amorphous SiO2 with 4.1 OH groups/nm², C atom (bonded to 3 H and C; C-C 1.52 Å; one of 2 alike) of intact adsorbed Hf(NEtMe)4, surface coverage 0.69 nm⁻² by r2SCAN on r2SCAN+rVV10 geometries (remark: one small patch, and a learned potential made the glass; the surface is metastable, as it has a lower form; at best metastable, as a reacted form is lower) => Bader effective charge of carbon in the ground state 0.03 e, atoms-in-molecules (AIM) charge on C with the core vacancy present and its charge counted -1.11 e, adsorbate Bader electron gain in the core-hole state (overstates charge transfer) 0.04
hydroxylated (-111) surface of monoclinic HfO2 with 2.3 terminal and 2.3 bridging OH groups per nm², C atom (in C2H7N, which has no bond to the surface; bonded to 3 H and N; one of 2 alike) of reacted Zr(NMe2)4 (split into C6H18N3Zr (on Hf and O) and C2H7N (with H from the slab, with no bond to the surface)), surface coverage 0.76 nm⁻² by r2SCAN on r2SCAN+rVV10 geometries (remark: other products may be lower) => Bader effective charge of carbon in the ground state 0.47 e, atoms-in-molecules (AIM) charge on C with the core vacancy present and its charge counted -0.74 e, adsorbate Bader electron gain in the core-hole state (overstates charge transfer) 0.09, spread of the C 1s initial-state shifts across like atoms (highest minus lowest) 0.22 eV
bare Ru(0001) slab, C atom (bonded to O and 2 C, and to Ru of the surface) of intact adsorbed acetone, surface coverage 0.99 nm⁻² by r2SCAN on r2SCAN+rVV10 geometries => Bader effective charge of carbon in the ground state 0.36 e, atoms-in-molecules (AIM) charge on C with the core vacancy present and its charge counted -0.56 e, adsorbate Bader electron gain in the core-hole state (overstates charge transfer) 0.86